Computed values

Tl₂TiBr₂Cl₄ (C2/m, No. 12)
functional: r2SCAN+rVV10
electrons per atom (filled shells, Tl 6s): 2.0
band centre from the valence band top (filled shells, Tl 6s): -3.09 eV
electrons per atom (filled shells, Tl 6p): 0.7
electrons per atom (filled shells, Ti 3d): 2.4
electrons per atom (filled shells, Br 4p): 5.3
band centre from the valence band top (filled shells, Br 4p): -1.48 eV

Cu6SnGe (P-6m2)
functional: r2SCAN
electrons per atom (filled shells, Ge 4s): 1.6
band centre from the Fermi level (filled shells, Ge 4s): -8.85 eV
electrons per atom (filled shells, Ge 4p): 3.4
band centre from the Fermi level (filled shells, Ge 4p): -4.01 eV

Tl₂MgGeSe₄ (I4̄2m, No. 121)
functional: r2SCAN+rVV10
electrons per atom (filled shells, Se 4p): 4.6
band centre from the valence band top (filled shells, Se 4p): -2.27 eV

Ba₄Ag₃Al (Pmm2, No. 25)
functional: r2SCAN
electrons per atom (filled shells, Ba 5p): 6.0
band centre from the Fermi level (filled shells, Ba 5p): -14.43 eV
electrons per atom (filled shells, Ag 4d): 9.9
band centre from the Fermi level (filled shells, Ag 4d): -4.98 eV
electrons per atom (filled shells, Al 3p): 3.0
band centre from the Fermi level (filled shells, Al 3p): -1.16 eV

CsLiTlCl3 (P21/m)
functional: r2SCAN+rVV10
electrons per atom (filled shells, Cs 5p): 6.0
band centre from the valence band top (filled shells, Cs 5p): -6.84 eV
electrons per atom (filled shells, Tl 6s): 1.9
band centre from the valence band top (filled shells, Tl 6s): -2.91 eV
electrons per atom (filled shells, Tl 6p): 0.8
electrons per atom (filled shells, Cl 3p): 5.7

Mg3PdPt2In3 (P-62m)
functional: r2SCAN
electrons per atom (filled shells, Pd 4d): 9.4
band centre from the Fermi level (filled shells, Pd 4d): -3.53 eV
electrons per atom (filled shells, Pt 5d): 9.3
band centre from the Fermi level (filled shells, Pt 5d): -3.12 eV
electrons per atom (filled shells, In 5s): 1.3
band centre from the Fermi level (filled shells, In 5s): -5.90 eV

Sr₂Zn₄Ge₃Bi (P4̄m2, No. 115)
functional: r2SCAN
electrons per atom (filled shells, Bi 6s): 1.9
band centre from the Fermi level (filled shells, Bi 6s): -11.52 eV
electrons per atom (filled shells, Bi 6p): 3.9
band centre from the Fermi level (filled shells, Bi 6p): -3.61 eV

Ra₂PCl (R3̄m, No. 166)
functional: r2SCAN+rVV10
electrons per atom (filled shells, P 3p): 5.0
band centre from the valence band top (filled shells, P 3p): -0.34 eV
electrons per atom (filled shells, Cl 3p): 5.8
band centre from the valence band top (filled shells, Cl 3p): -4.56 eV

Zr2TaZn6 (P6/mmm)
functional: r2SCAN
electrons per atom (filled shells, Zr 4d): 3.6
band centre from the Fermi level (filled shells, Zr 4d): -1.79 eV
electrons per atom (filled shells, Ta 5d): 4.6
band centre from the Fermi level (filled shells, Ta 5d): -1.89 eV
electrons per atom (filled shells, Zn 3d): 9.9
band centre from the Fermi level (filled shells, Zn 3d): -7.28 eV

Sr₂ScSnO₆ (Fm3̄m, No. 225)
functional: r2SCAN
electrons per atom (filled shells, O 2p): 5.1
band centre from the Fermi level (filled shells, O 2p): -1.69 eV

C₁₀H₂₄CuN₄O₁₄ (P1̄, No. 2)
functional: r2SCAN+rVV10
electrons per atom (filled shells, C 2p): 2.3
band centre from the valence band top (filled shells, C 2p): -6.44 eV
electrons per atom (filled shells, O 2p): 4.8
band centre from the valence band top (filled shells, O 2p): -4.28 eV

Sr₂MnInS₅ (Cmc2₁, No. 36)
functional: r2SCAN
electrons per atom (filled shells, Mn 3d): 5.3
band centre from the Fermi level (filled shells, Mn 3d): -3.13 eV
electrons per atom (filled shells, In 5s): 0.9
band centre from the Fermi level (filled shells, In 5s): -6.94 eV
electrons per atom (filled shells, In 5p): 1.6
electrons per atom (filled shells, S 3p): 5.0